Computed values

DFT (PBE) predicts that monoclinic PtNi3Si4 [P2_1] (uniaxial strain ε = +3% along [001]) (remark: doubtful) has a strain energy of 4.087 meV per atom.